First-principles data

With GAM, we obtain for HgZn3STe3 (P3m1) a shear modulus (Hill average) of 12.98 GPa, a Young's modulus (Hill average) of 34.64 GPa, an elastic constant C11 of 48.14 GPa, an elastic constant C12 of 32.07 GPa, an elastic constant C13 of 19.65 GPa and an elastic constant C33 of 76.33 GPa.